Calculated properties

Within Stillinger-Weber (force field), a 2D slab of Mo4S6TeSe (+1.5% biaxial strain in its plane) is found to have an energy difference ΔE with respect to the unstrained lattice of 4.879 meV per atom and a mean in-plane 2D stress (positive = tensile) of 1.690 N/m.

Within optB88-vdW, aphthitalite (K3NaS2O8) (+1.2% biaxial strain in the (10-10) plane) is found to have an energy difference ΔE with respect to the unstrained lattice of 1.166 meV per atom and a mean in-plane stress σ_∥ (positive = tensile) of 1.031 GPa.

Within SevenNet-0+D3(BJ) (machine-learned potential), sodium ytterbium sulfide (NaYbS2) (No. 166) (+2% uniaxial strain along [0001]) is found to have an energy difference ΔE with respect to the unstrained lattice of 0.164 meV per atom and a uniaxial normal stress (compression negative) of 0.121 GPa.

Within PET-OMAD-S (machine-learned potential), fluorite-type ScH2 (Fm-3m) (+1% biaxial strain in the (001) plane) is found to have an energy difference ΔE with respect to the unstrained lattice of 0.904 meV per atom and a mean in-plane stress σ_∥ (positive = tensile) of 1.607 GPa.

Within PET-MAD-S 1.6 (machine-learned potential), the Nb-Ni-Al compound NbNi9Al2 (No. 123) (+0.75% uniaxial strain along [100]) is found to have an energy difference ΔE with respect to the unstrained lattice of 0.392 meV per atom and a uniaxial normal stress (compression negative) of 1.459 GPa.

A sheet of GaS (+6% uniaxial strain in its plane, at right angles to a shortest lattice vector) was studied in PET-OMAD-S (machine-learned potential), where its energy difference ΔE with respect to the unstrained lattice equals 22.09 meV per atom and its σ_2D (uniaxial, tensile positive) equals 4.114 N/m.

hafnon (hafnium(IV) silicate) (+4.5% shear strain between [110] and [001]) was studied in DFT-PBEsol, where its energy difference ΔE with respect to the unstrained lattice equals 7.572 meV per atom and its shear stress τ equals 5.043 GPa.

Ba2H6CoO6 (No. 14) (+3.6% biaxial strain in the (010) plane) was studied in SevenNet-l3i5 (machine-learned potential), where its energy difference ΔE with respect to the unstrained lattice equals 4.313 meV per atom and its mean in-plane stress σ_∥ (positive = tensile) equals 1.581 GPa.

GeSiO4 (No. 173) (+3% uniaxial strain along [0001], other dimensions held) was studied in DFT-PBEsol, where its energy difference ΔE with respect to the unstrained lattice equals 8.999 meV per atom and its uniaxial normal stress (compression negative) equals 5.920 GPa.

Within PBE+D3(BJ), W2S3Se (No. 156) (+2.4% biaxial strain in the (0001) plane) is found to have an energy difference ΔE with respect to the unstrained lattice of 17.38 meV per atom and a mean in-plane stress σ_∥ (positive = tensile) of 6.278 GPa.

Within PET-OMat-S (machine-learned potential), Sc6NiTe2 (P-62m) (-1.6% uniaxial strain along [11-20]) is found to have an energy difference ΔE with respect to the unstrained lattice of 1.529 meV per atom and a uniaxial normal stress (compression negative) of -1.386 GPa.

Within PET-MAD-S 1.6 (machine-learned potential), barium gallium hydride (BaGa2H2) (No. 164) (+3% uniaxial strain along [0001], other dimensions held) is found to have an energy difference ΔE with respect to the unstrained lattice of 3.316 meV per atom and a uniaxial normal stress (compression negative) of 1.999 GPa.

Within MACE-MPA-0 (machine-learned potential), Be2Zn2STe3 (No. 8) (+3% biaxial strain in the (001) plane, other dimensions held) is found to have an energy difference ΔE with respect to the unstrained lattice of 16.16 meV per atom and a mean in-plane stress σ_∥ (positive = tensile) of 3.429 GPa.

Within rigid-ion Morse (force field), magnesium zinc oxide (MgZnO2) (No. 31) (-2% uniaxial strain along [010]) is found to have an energy difference ΔE with respect to the unstrained lattice of 1.305 meV per atom and a uniaxial normal stress (compression negative) of -1.747 GPa.

Within MACE-MPA-0 (machine-learned potential), Ga6P4SbAs (No. 6) (-2.4% biaxial strain in the (001) plane) is found to have an energy difference ΔE with respect to the unstrained lattice of 12.41 meV per atom and a mean in-plane stress σ_∥ (positive = tensile) of -3.774 GPa.

magnesium zinc aluminum nitride (Mg3Zn3Al4N8) (No. 5) (+3% uniaxial strain along [010], other dimensions held) was studied in DFT-PBEsol, where its energy difference ΔE with respect to the unstrained lattice equals 8.563 meV per atom and its uniaxial normal stress (compression negative) equals 8.062 GPa.